Experiment gives Ni3Ge (Pm-3m) a = 3.556 Å (Cu3Au type). We ran r2SCAN on L12 Ni3Ge (Pm-3m) and found that its lattice parameter a is 3.533 angstrom, its D_calc is 9.368 g cm⁻³, its average nearest-neighbor distance is 2.498 angstrom and its min. internuclear distance is 2.498 angstrom.
We ran r2SCAN on trigonal sodium strontium vanadium fluoride (NaSrVF₆) (P312) and found that its lattice parameter a is 5.514 angstrom and its unit cell dimension c is 5.074 angstrom.
We ran r2SCAN on Cr_W in a sheet of tungsten molybdenum sulfide (WMo₂S₆) (sublattice concentration 1/4) and found that its lattice parameter a is 5.497 angstrom, its out-of-plane distance between the outermost atoms is 3.118 angstrom, its ⟨d⟩ from the doped site to its 6 NNs is 2.318 angstrom and its relative change in area per atom is -0.645 %.
We ran r2SCAN on Mo_Ge in stannite Cu₂CdGeSe₄ (sublattice concentration 1/5) and found that its lattice parameter a is 5.776 angstrom, its unit cell dimension c is 11.10 angstrom, its ⟨d⟩ from the doped site to its 4 NNs is 2.439 angstrom and its change in average atomic volume is 0.242 %.